Computed values

An isolated sheet of trigonal ordered GaSe0.5S0.5 (P3m1) (2L) was studied in HSE06@PBE (remark: doubtful), where its E_vac − E_CBM equals 3.92 eV.